- cubic Ca4SO3 (#221): DFT-PBEsol (remark: doubtful: the cell and its end members may not have kept one structure) energy of mixing from CaS and CaO in the Fm-3m structure 248.8 meV/atom
- rhombohedral HfSiC2 (#160): MACE-MPA-0 (machine-learned potential) (remark: doubtful: the cell is unstable against strain in DFT) elastic constant C11 175.8 GPa, elastic constant C12 139.4 GPa, elastic constant C13 104.5 GPa, elastic constant C33 287.8 GPa, elastic constant C44 -9.88 GPa
- trigonal SnPbMgSe3 (#156): DFT-PBEsol (remark: doubtful: the gap is so narrow that the bands may be crossed or inverted) theoretical band gap 0.05 eV
- tetragonal ZrHfCO (#123): SevenNet-0 (machine-learned potential) formation energy -1.68 eV per atom